Calculated properties

r2SCAN meta-GGA gives CaRh₆Se₈ (#148) a Drude plasma frequency of 1.73 eV, an rms band velocity at the Fermi level of 2.08 ×10⁵ m/s, a ρ_0 × λ of 36.4 ×10⁻¹⁶ Ω m², a smallest principal plasma frequency of 1.52 eV, a maximum plasma frequency of 1.83 eV and a ρλ along the most favorable axis of 34.0 ×10⁻¹⁶ Ω m².

r2SCAN+rVV10 predicts that Cr₂TaS₆ (#12) has an average Bader charge of Cr of 1.37 e, an average Bader charge of Ta of 2.16 e and an average Bader charge of S of -0.82 e.

r2SCAN+U+rVV10 predicts that C₄H₈CoO₇ (#2) has a 3d orbital population per Co atom (occupied states) of 7.2, a band center ε_3d − E_VBM of occupied Co states of -2.11 eV, a 1s orbital population per H atom (occupied states) of 0.4, a band center ε_1s − E_VBM of occupied H states of -6.93 eV, a 2p orbital population per C atom (occupied states) of 2.4 and a band center ε_2p − E_VBM of occupied C states of -5.48 eV.

r2SCAN meta-GGA predicts that alpha-ZrPt has a hyperbolic spectral bandwidth Δ(ħω) of 0.00 eV and a mean imaginary part of the interband dielectric function from 800 to 2500 nm of 41.

r2SCAN meta-GGA gives BaIrCuGa₂ (#123) a size of the Cu NMR quadrupolar coupling C_Q of 66.8 MHz, a highest-frequency Cu NQR line of 33.4 MHz, an electric field gradient V_zz at Ga of -23.8 ×10²¹ V/m², an asymmetry parameter of the electric field gradient at Ga of 0.20, a size of the Ga NMR quadrupolar coupling C_Q of 98.6 MHz and a highest-frequency Ga NQR line of 49.6 MHz.

r2SCAN meta-GGA gives LaYAu₂Ge₂ (#156) an interband ε_2 at 3 eV of 14 and an interband ε_2 at 5 eV of 8.7.

r2SCAN+rVV10 gives K2MgZr2S6 (C2/m) a 3p orbital population per K atom (occupied states) of 6.0, a band center ε_3p − E_VBM of occupied K states of -13.09 eV, a 4d orbital population per Zr atom (occupied states) of 2.5, a 3p orbital population per S atom (occupied states) of 4.9 and a band center ε_3p − E_VBM of occupied S states of -1.95 eV.

r2SCAN+rVV10 predicts that PdSe₆Br₂ (#2) has an average QTAIM atomic volume of Pd of 19.1 Å³, an average QTAIM atomic volume of Se of 26.2 Å³ and an average QTAIM atomic volume of Br of 31.8 Å³.

r2SCAN+U predicts that CuIn₂GeO₆ (#1) has a formation energy per atom of -1.65 eV atom⁻¹.

r2SCAN meta-GGA gives LaNiCuSi2 (I-4m2) an unscreened Drude plasma frequency ħω_p of 5.16 eV, a smallest eigenvalue of the unscreened plasma frequency tensor of 4.77 eV, a lowest plasmon energy of 15.06 eV, a solar absorptance of an opaque sample of 47 %, a T_vis of a 10 nm film of 35 % and a hyperbolic spectral bandwidth Δ(ħω) of 0.00 eV.

r2SCAN+rVV10 gives C8H10N4O4 (P-1) a computed smallest valence-to-conduction band separation at the same k-point of 2.83 eV.

r2SCAN meta-GGA predicts that EuPtSbO₆ (#163) has a CBM effective mass of 8.60 m0.

r2SCAN meta-GGA gives WNi₆Pt₂ (#2) a Drude plasma frequency of 2.54 eV, an rms band velocity at the Fermi level of 1.67 ×10⁵ m/s, a ρ_0 × λ of 14.9 ×10⁻¹⁶ Ω m², a smallest principal plasma frequency of 2.36 eV, a maximum plasma frequency of 2.69 eV and a ρλ along the most favorable axis of 13.4 ×10⁻¹⁶ Ω m².

r2SCAN meta-GGA predicts that MnTa₂Te₄ (#12) has an average Bader charge of Mn of 0.97 e, an average Bader charge of Ta of 1.10 e and an average Bader charge of Te of -0.79 e.

r2SCAN+rVV10 predicts that Al₄SnTe₇ (#31) has a CBM effective mass of 0.91 m0.

r2SCAN meta-GGA gives AlAmO₃ (#140) a net magnetization of 1.20 μ_B/atom.